First-principles data

Crystal; Symmetry; System; Theory; Mean size of an atom's magnetic moment [μB]; Largest size of an atom's magnetic moment [μB]
cobalt; P6_3/mmc, #194; C atoms dispersed at random in the lattice interstices, 6.2 per 100 lattice sites, begun with parallel moments; DFT-PBEsol; 1.38; 1.75